First-principles data

Within PET-MAD, on structures that it relaxed and DFT didn't, the (100) surface plane of cubic perovskite BaNbO3 in Pm-3m, cubic (remark: on the BaO side of (100), O next to Ba, H to O) is found to have an energy of H2O's fragments side by side by a learned potential, which relaxed the structures of -1.24 eV.
The (010) surface of BaPd5Sn3 in Cmcm was studied in PET-MAD, on structures that it relaxed and DFT didn't (remark: on (010), next to Ba and Sn), where its energy of H2O's fragments side by side by a learned potential, which relaxed the structures equals -0.49 eV.
The (10-12) surface plane of ZrTa2C3 in P-3m1, trigonal was studied in PET-MAD, on structures that it relaxed and DFT didn't (remark: on (10−12), O next to Zr, H to C), where its energy of H2O's fragments side by side by a learned potential, which relaxed the structures equals -1.24 eV.